triclinic C18H12Br4 [P-1], at 8 GPa
functional: HSE06+D3(BJ)
theoretical smallest direct gap: 1.738 eV

orthorhombic Ga2Ru [Fddd], +1% biaxial strain in the (001) plane
functional: QSGW
theoretical band gap: 0.63 eV
measured: unstrained Ga2Ru (Fddd): band gap 0.42 eV

tetragonal ordered Hg0.5Cd0.5S0.75Se0.25 [P4/mmm]
functional: BEEF-vdW
remark: doubtful: it includes the strain energy of another functional's geometry
energy of formation: -0.21 eV/atom

orthorhombic Pt4Pd2Ge3 [Amm2]
functional: LDA
density of states within about 0.2 eV of the Fermi level: 0.237 states/eV per atom

Ta2Pt9Ni [P4/mmm]
functional: EAM (force field)
remark: without LO-TO splitting
top optical phonon: 188 cm-1

orthorhombic MnRb2F4 [Fmmm]
functional: GGA-PBEsol
remark: doubtful
hole mass (harmonic mean over directions): 7.577 m_e

Ti3Ru [Fm-3m]
functional: r²SCAN
density of states within about 0.2 eV of the Fermi level: 0.690 states/eV per atom
mean Fermi velocity: 4.211 10⁵ m/s
spin polarisation near the Fermi level: 2.98 %
energy relative to the Immm structure: 71.74 meV/atom

rhombohedral Ni3CoGeSi3 [R3], -3% biaxial strain in the (0001) plane
functional: GGA-PBEsol
volume: 11.0 Å³/atom

Co3Ni7 [Amm2], +2% uniaxial strain along [100]
functional: LDA
net moment: 0.93 μB/atom

orthorhombic TiMg2O4 [Imma], -0.8% biaxial strain in the (010) plane
functional: rSCAN
theoretical band gap: 3.86 eV

orthorhombic Zr4N3O [Cmmm]
functional: HSE
remark: doubtful: it includes the strain energy of another functional's geometry
energy of formation: -2.06 eV/atom

AuCu8 [I4/mmm]
functional: GFN1-xTB (tight binding)
shear modulus (Hill average): 20.12 GPa
Young's modulus (Hill average): 55.70 GPa
elastic constant C11: 114.1 GPa
elastic constant C12: 57.38 GPa
elastic constant C13: 69.34 GPa
elastic constant C33: 99.47 GPa

trigonal Ni2Ti5Si2Ge2 [P3m1]
functional: PET-OMat-S (machine-learned potential)
lowest optical phonon at the zone centre (negative if imaginary): -75.93 cm⁻¹

Cs2MnBr4 [I4/mmm], on the lattice of Cs2MnCl4
functional: HSE
mean distance to the nearest neighbour: 2.840 Å
mean distance from the Br site to its first shell of neighbours: 2.618 Å

27H-SiC, +0.5% biaxial strain in the (0001) plane
functional: AK13
theoretical smallest direct gap: 3.820 eV
measured: unstrained SiC (cubic, F-43m): smallest direct gap 6.0 eV (300 K)

rhombohedral RuBiF6 [R-3]
functional: r²SCAN
density of states within about 0.2 eV of the Fermi level: 0.923 states/eV per atom
spin polarisation near the Fermi level: -100 %
largest spin moment on one atom: 0.829 μB